## F$_{6}$NaRh (Fm$\bar{3}$m), (001) face, 4.2 Å thick film
HSE06 results
magnetic moment per atom: 0.25 μB/atom

## Co$_{3}$CuNi (Cm)
HSE12s results
magnetic moment per atom: 1.45 μB/atom

## BrCa$_{2}$FeO$_{3}$ (P4/nmm), two-dimensional crystal, layer count 1
HSE06+D3(BJ) results
remark: not the ground state
magnetic moment per atom: 0.71 μB/atom

## CoGa$_{2}$Ir (P4/mmm), (110) face, 4.2 Å thick film
HISS results
magnetic moment per atom: 0.35 μB/atom

## TaMnRuGa (F-43m), (110) surface, 4.3 Å film
HSE06 results
magnetic moment per atom: 0.73 μB/atom

## Fe5Co2Pt2Ni (P4mm), (110) surface, 3.8 Å film
r2SCAN results
magnetic moment per atom: 2.12 μB/atom

## GaInMo$_{2}$O$_{8}$ (C2)
HSE06 results
magnetic moment per atom: 0.17 μB/atom

## Cl$_{6}$CrNaTl$_{2}$ (P$\bar{3}$m1)
vdW-DF results
magnetic moment per atom: 0.30 μB/atom

## FeGa$_{6}$Y$_{2}$ (Fm$\bar{3}$m)
PBEsol results
magnetic moment per atom: 0.18 μB/atom

## GePrSi (Imma)
rMS-RPBEl results
remark: doubtful: the cells may differ in a second way, such as a distortion that only some of them made, so their differences needn't come from the stated change
magnetic moment per atom: 0.76 μB/atom

## Ti2NiZn5 (I4/mmm), (100) surface, 9.6 Å film
r2SCAN results
magnetic moment per atom: 0.28 μB/atom

## CoPtCu4 (P-3m1), (11-20) surface, 7.8 Å film
HSE06 results
magnetic moment per atom: 0.34 μB/atom

## RhCo4 (R-3m)
SOGGA results
magnetic moment per atom: 1.47 μB/atom

## CoLa$_{2}$O$_{12}$Sr$_{2}$Te$_{2}$ (R$\bar{3}$)
OFR2 results
magnetic moment per atom: 0.16 μB/atom

## Cd$_{3}$In$_{2}$MnRh$_{6}$ (Cmmm)
BEEF-vdW results
magnetic moment per atom: 0.37 μB/atom

## CrS$_{6}$Ta$_{2}$ (C2/m)
HSEsol results
magnetic moment per atom: 0.31 μB/atom